Compound, Space group, System, Functional, Calculated band gap [eV], measured
GeSi3, Pmmn, "(001) surface, 5.5 Å film, hydrogen-capped", LDA, 2.05, -
YInBi2, -, "(110) film, about 9 Å thick, with Lu for the outermost Y", HSE06, 0.00, -
Hf₄CN₃, "P3̄m1, trigonal", "(101̄0) surface, slab thickness = 10.9 Å", vdW-DF2, 0.00, -
calcium platinum phosphide CaPt₃P, "I4mm, tetragonal", "(100) surface, slab thickness = 4.0 Å", HSEsol+SOC, 0.00, "bulk CaPt3P (antiperovskite-based tetragonal, P4/nmm): band gap = 0 eV (a metal, no gap)"
AgGe₂As₃, "Cc, monoclinic", -, r2SCAN+D3(BJ)-ATM+SOC, 0.00, -
intermetallic Mg₃Y₂Co₂, "P2/m, monoclinic", -, vdW-DF-C09, 0.00, -
Hf5N4, I4/m, "(001) surface, 9.1 Å film", r2SCAN+SOC, 0.00, -
Pt5In, Cmmm, "(010) surface, 11.9 Å film", r²SCAN, 0.00, -
ceria (CeO₂), "Fm3̄m, cubic", "(311) surface, slab thickness = 9.8 Å", HISS, 4.29, bulk CeO2 (Fm-3m): band gap = 3.19 eV
delta-LiAlO₂, -, "(110) surface, slab thickness = 8.2 Å", PBEsol+D3(BJ), 3.92, -
ordered SnAs₀.₈P₀.₂, "I4/mmm, tetragonal", "(110) surface, slab thickness = 11.3 Å", HSE06, 0.00, -
intermetallic Ag₂Al, "C2/c, monoclinic", "(100) surface, slab thickness = 3.5 Å", HSE06, 0.00, -
TaNb11, -, "(001) film, about 15 Å thick, with W for the outermost Nb", r²SCAN, 0.00, -
intermetallic Hf₂Ni₂Sn, "P4₂/mnm, tetragonal", "(100) surface, slab thickness = 3.5 Å", r²SCAN, 0.00, -
Cu2SiS3, Cmc21, "(110) surface, 5.4 Å film", GGA-PBEsol, 0.73, bulk Cu2SiS3 (phase not stated): band gap = 2.56 eV
Ti₄CSb₂, "I4/mmm, tetragonal", "(001) surface, slab thickness = 21.0 Å", r2SCAN+SOC, 0.00, -
intermetallic Ca₂Pd₂Ag, "Immm, orthorhombic", "(100) surface, slab thickness = 8.9 Å", HSE12s+SOC, 0.00, -
calcium copper germanide CaCu₂Ge, "P6₃/mmc, hexagonal", "(101̄0) surface, slab thickness = 7.1 Å", LDA, 0.00, -
Pt4Cu5Ge, P-1, -, GGA-PBEsol, 0.00, -
palladium nickel phosphide PdNiP, -, "thin film exposing the (100) face, film thickness ~14 Å, plane indexed on the ordered lattice", HSE06, 0.00, -
intermetallic VNi₃, "P6₃/mmc, hexagonal", "(101̄0) surface, slab thickness = 8.5 Å", HISS, 0.00, -
lanthanum gold oxide LaAuO, "R3̄m, rhombohedral", -, HSE06, 0.97, -
lanthanum lutetium gallium oxide LaLuGa₂O₆, "R32, rhombohedral", -, DD-r2SCANH, 6.57, -
Ga₂Al₃P₃Sb₂, "Imm2, orthorhombic", "(010) surface, slab thickness = 10.1 Å", TASK, 0.86, -
intermetallic Y₃NiIn₅, -, "thin film exposing the (101̄0) face, film thickness ~13 Å, plane indexed on the ordered lattice", HISS, 0.00, -
Sn₂SiGe₃, "I4̄m2, tetragonal", "(100) surface, H-capped slab of thickness 8.4 Å", HSE06, 1.23, -
lanthanum rhodium germanide LaRhGe₂, "Cmcm, orthorhombic", -, HSE06, 0.00, -
intermetallic Sc₃Zr, "P6₃/mmc, hexagonal", "(0001) surface, slab thickness = 10.1 Å", GGA-PBEsol, 0.00, -
intermetallic RhNiCu₄, "P4/mmm, tetragonal", "(110) surface, slab thickness = 5.4 Å", r²SCAN, 0.00, -
magnesium tin oxide MgSn₇O₈, "Amm2, orthorhombic", -, rev-vdW-DF2, 0.90, -
intermetallic Sr₂Cu₃Al₆, -, "thin film exposing the (101̄0) face, film thickness ~13 Å, plane indexed on the ordered lattice", r²SCAN, 0.00, -
intermetallic AuIn₂SnBi, "P3m1, trigonal", -, r²SCAN, 0.00, -